Simulation summary

Calculations on half-Heusler TiRuSb with r2SCAN+rVV10 yield a formation energy of -0.5 eV/atom. With r²SCAN, we obtain for tetragonal Pb2Bi (#139) a volume of 31 Å³/atom.